1. CTe2 (P42/mnm): vdW-DF-cx volume per atom 33.5 Å3/atom
2. Ti-Sn compound Ti<sub>3</sub>Sn (Pm-3m), biaxial ε<sub>∥</sub> = -0.8%, (001) plane: r2SCAN+SOC volume per atom 17.9 Å3/atom
3. Sr2RuCuZn6 (C2/m): HSE12s volume per atom 21.5 Å3/atom
4. MgPb<sub>3</sub>SnSe<sub>5</sub> (magnesium lead tin selenide) (R3m): N12 volume per atom 26.7 Å3/atom
5. Cd3HgSSe3 (P3m1): r2SCAN volume per atom 28.2 Å3/atom
6. ZrTi<sub>2</sub>GeO<sub>8</sub> (Cm): PBEsol volume per atom 11.9 Å3/atom
7. ZrTi<sub>5</sub>O<sub>8</sub> (zirconium titanium oxide) (Cmmm): OFR2 volume per atom 10.2 Å3/atom
8. Ga2Al5P4As3 (R3m), +1.5% biaxial strain in the (10-10) plane: HSE06 volume per atom 21.9 Å3/atom